| Compound | Symmetry | System | Theory | Remark | Result |
|---|---|---|---|---|---|
| Cd2 Se1 Te4 Zn3 | R3m | - | PET-OMAD-S+D3(BJ) (machine-learned potential) | - | bulk modulus B 52 GPa |
| Al3 As1 P1 Sb1 | Imm2 | - | PET-OMat-S (machine-learned potential) | - | Debye temperature from elastic wave velocities 364.0 K |
| ordered Ba₀.₅Ca₀.₅Mg | P4/mmm | - | hybrid DFT (HSE06) | - | calculated energy band gap 0.0 eV |
| Ru1 Ti1 W2 | Immm | - | SOGGA | - | cell volume per atom 15 Å3/atom |
| Mo1 Nb2 Si2 | P4/mbm | - | DFT-PBEsol | - | formation energy per atom -0.6 eV per atom |
| Ba1 Ge6 Ir2 La1 | Amm2 | - | optPBE-vdW | - | formation energy per atom -0.6 eV per atom |
| P1 Pt1 Sr2 | Amm2 | - | DFT (LDA) | - | formation energy per atom -1.0 eV per atom |
| Ba1 Hg4 In4 Sr3 | Pm | - | DFT-PBEsol | - | calculated energy band gap 0.0 eV |
| Mo1 P2 | C2/m | at 9 GPa | hybrid DFT (HSE06) | without LO-TO splitting | top zone-centre optical mode 548 cm⁻¹ |
| Nb5 Ti1 | Cmmm | at 10 GPa | DFT (r2SCAN) | - | cell volume per atom 17 Å3/atom |
| Al1 Bi1 F6 | R3̄ | at 4 GPa | DFT (r2SCAN) | without LO-TO splitting | top zone-centre optical mode 599 cm⁻¹ |
| BaCu2O3 | Cmmm | - | DFT-PBEsol | - | density of states within about 0.4 eV of the Fermi energy 0.300 states/eV per atom |
| ErPtBi | F-43m | - | HSE12 | - | calculated energy band gap 0.0 eV |
| Al3 Co1 Ta2 | R3̄m | uniaxial strain ε = +0.5% along [112̄0] | DFT (r2SCAN) | - | lowest ω_opt(Γ) (< 0 if imaginary) 111.2 cm⁻¹ |
| As1 Au1 K1 Rb1 | P2₁/m | - | rev-vdW-DF2 | doubtful | hole conductivity effective mass (directional harmonic mean) 1.528 mₑ |
| Ge1 In1 Sb1 | P2₁3 | lattice fixed to that of AuGeSb | TPSS | - | density of states within about 0.4 eV of the Fermi energy 0.540 states/eV per atom |
| Al3 Pt1 Ti1 W1 | Amm2 | - | PET-OMat-S (machine-learned potential) | - | cell volume per atom 15 Å3/atom |
| I2 O1 Ru1 | Immm | - | r2SCAN+rVV10 | - | density of states within about 0.2 eV of the Fermi energy 0.455 states/eV per atom; Fermi velocity averaged over the Fermi surface 5.365 10⁵ m/s |
| C1 Cd1 N2 | R3̄m | (0001)-plane biaxial strain: +0.5% | DFT (r2SCAN) | - | static dielectric constant ε0 11 |
| SrB2PtO6 | R-3 | - | DFT (r2SCAN) | - | cell volume per atom 12 Å3/atom |
| Al2 In1 Li3 Se6 | I4̄ | - | hybrid DFT (HSE06) | - | calculated Eg (direct) 3.373 eV |
| Cr3 Mn1 W2 | Amm2 | - | DFT-PBEsol | - | lowest ω_opt(Γ) (< 0 if imaginary) 118.4 cm⁻¹ |
| Cd2Mg2S3Te | R3m | - | GW (G0W0 from r2SCAN) | - | calculated Eg (direct) 1.455 eV |
| Mg2Ta2O7 | Fd-3m | - | DFT (r2SCAN) | - | density 6.571 g cm⁻³; mean nearest-neighbour distance 2.022 angstrom; a 10.18 angstrom; average nearest-neighbor distance at the 2-coordinate Mg site 2.205 angstrom |
| Nb5 Ru1 | P4/mmm | - | DFT (r2SCAN) | - | density of states within about 0.2 eV of the Fermi energy 0.766 states/eV per atom; direction-averaged ωp 6.428 eV; unscreened plasma energy in the basal plane 7.018 eV; c-axis unscreened plasma energy 5.046 eV; ρ × λ (directional average) 7.938 10⁻¹⁶ Ω m²; ab-plane ρ × λ 6.548 10⁻¹⁶ Ω m² |
| Hf1 Mg2 Zn3 | P4/mmm | - | DFT (LDA) | - | density of states within about 0.2 eV of the Fermi energy 0.341 states/eV per atom |
| Al1 Fe1 Mn1 Mo1 | P4mm | (100)-plane biaxial strain: +1.2% | DFT-PBEsol | - | density of states within about 0.2 eV of the Fermi energy 0.454 states/eV per atom; Fermi velocity averaged over the Fermi surface 2.560 10⁵ m/s; total energy per atom referenced to zero strain 4.510 meV atom⁻¹; direction-averaged in-plane stress σip (positive for tension) 4.883 GPa |
| Al2 In1 N6 Sc3 | P3̄m1 | - | DFT (r2SCAN) | - | formation energy per atom -1.5 eV per atom |
| Al2 La1 Y1 | P4/mmm | - | DFT-PBEsol | - | lowest ω_opt(Γ) (< 0 if imaginary) 97.25 cm⁻¹ |
| B1 Ga3 In1 N1 P4 | Cm | - | DFT (LDA) | doubtful: it includes the strain energy of another functional's geometry | formation energy per atom -0.3 eV per atom |
| Au1 Cu3 Hg4 | P4/mmm | - | DFT-PBEsol | - | bulk modulus B 117 GPa |
| Ag1 Au2 La1 | I4/mmm | - | DFT (LDA) | - | cell volume per atom 21 Å3/atom |